First-principles data

* YSc$_2$In$_2$N$_5$ (yttrium scandium indium nitride) (Immm, No. 71), (0 1 0)-oriented surface, film 9.3 angstroms in thickness: PBEsol surface energy per unit area 1.02 J/m2
* (1 1 0)-oriented Heusler MnAu$_2$Al surface, film 9.0 angstroms in thickness: RPBE net spin moment 1.04 μB per atom
* HfTiVN$_3$ (hafnium titanium vanadium nitride) (P3m1, No. 156), neutral vacancy on the vanadium sublattice (v$_\text{V}$), 24-atom simulation cell, with respect to the elemental phases: LDA (remark: doubtful: it includes the strain energy of another functional's geometry) ΔE$_f$ 2.34 eV
* silver, (0001) film, ≈7 Å thick, Ag → Au substitution at the outermost Ag sites: PBEsol E$_{vac}$ − E$_F$ 5.00 eV
* (11-20)-oriented iron palladium surface (R-3m, No. 166), film 6.8 angstroms in thickness: PBE E$_{vac}$ − E$_F$ 4.38 eV
* SbP$_2$ (P2$_1$/m, No. 11), sheet, 2 ML: PBE+D3(BJ) E$_{vac}$ − E$_F$ 4.14 eV
* LaCoSi (lanthanum cobalt silicide) (P4/nmm, No. 129), neutral H interstitial (H$_\text{i}$), 24-atom simulation cell, with respect to the elemental phases: MACE-MPA-0 (machine-learned potential) ΔE$_f$ -1.01 eV
* Ta-W compound TaW (Pm-3m, No. 221), neutral Ta-on-W antisite (TaW), supercell size: 32 atoms, chemical potential limit: W-rich: BLYP (remark: doubtful: it includes the strain energy of another functional's geometry) ΔE$_f$ 0.54 eV
* Ag3AsS3 (R3c), neutral As interstitial, 28-atom cell: PBEsol maximum host-atom displacement Δr$_{max}$ 1.524 Å
* ordered PbS$_{0.5}$Te$_{0.5}$ (R-3m, No. 166), S-site P (PS), 1 in every 7 substituted: PBE calculated widest band gap in the vicinity of the Fermi level 0.373 eV, calculated HOMO-LUMO gap 0.000 eV
* β-indium monoselenide (P6$_3$/mmc, No. 194), Se-site Sb (SbSe), 1 in every 16 substituted: PBE+D3(BJ) lattice parameter along the a axis 4.074 Å, c lattice constant 16.69 Å, average of the 3 shortest interatomic distances from the doping site 2.766 Å, change in average atomic volume 1.020 %
* Nb (Im-3m), neutral C interstitial, 32-atom cell: PBEsol maximum host-atom displacement Δr$_{max}$ 0.421 Å
* Sb$_2$SeTe$_2$ (R3m, No. 160), sheet, 2 ML: PBE+D3(BJ) (remark: doubtful) ionisation energy 4.78 eV
* Zn2SSe (P3m1), (11-20) surface, 9.9 Å film: HSE06@PBE ionisation energy 6.61 eV
* Li$_2$AgAlN$_2$ (lithium silver aluminum nitride) (Pmn2$_1$, No. 31), (1 0 0)-oriented surface, film 6.4 angstroms in thickness: HSE06@PBE (remark: doubtful: the cells may differ in a second way, such as a distortion that only some of them made, so their differences needn't come from the stated change) calculated smallest valence-to-conduction band gap at the same k-point 2.201 eV
* Sc$_2$InN$_3$ (scandium indium nitride) (P-3m1, No. 164), N-site S (SN) (next to 6 Sc), 1 in every 12 substituted: LDA calculated widest band gap in the vicinity of the Fermi level 0.782 eV, calculated HOMO-LUMO gap 0.000 eV